RuO(hfac)* → RuO* + hfac* on the Ru(0001) surface, hfac: hexafluoroacetylacetonate; harmonic transition-state theory on RPBE//rev-vdW-DF2; lg(k_fwd/s⁻¹) at 200 °C 6.3; lg(k_fwd/s⁻¹) at 300 °C 7.5; lg(k_fwd/s⁻¹) at 400 °C 8.3; log10 k_b (s⁻¹ per site, unit coverages) at 300 °C 4.4
SiH4* dissociation to SiH3* + H* on (CH3)3CN/Mo(110) with 2.9 (CH3)3CN species/nm², 1.75 nm² cell; harmonic transition-state theory on r²SCAN+rVV10//rev-vdW-DF2 (remark: the same calculation in rev-vdW-DF2 missed its lab check on clean surfaces' barriers; it may split as it lands); lg(k_fwd/s⁻¹) at 200 °C 11.3; lg(k_fwd/s⁻¹) at 300 °C 11.6; lg(k_fwd/s⁻¹) at 400 °C 11.8